Calculated properties

a-Ge₃₁As₂₂Se₂₁S₂₆
functional: r²SCAN+rVV10
remark: a learned potential made the glass; this method failed its lab check; its conductivities tend to be low
Allen-Feldman thermal conductivity at 600 K: 0.191 W/m-K

amorphous Zn65In25Sn10 oxide
functional: r²SCAN+rVV10
remark: a learned potential made the glass
ρ: 6.19 g/cc

a-Al₀.₈₉Si₀.₁₁O₀.₇₄₅N₀.₅₄
functional: r²SCAN+rVV10
remark: a learned potential made the glass
Cahill-Pohl lower limit to the thermal conductivity at 300 K: 1.5 W/m-K
κ_min (Cahill-Pohl, high-T limit): 2.1 W/m-K
vL: 8.75 km/s
transverse acoustic velocity: 4.89 km/s

a-Si₀.₇₃Al₀.₂₁La₀.₀₆O₁.₀₃₂N₀.₅₅₆
functional: HSE
remark: a learned potential made the glass
calculated bandgap with tail states: 4.374 eV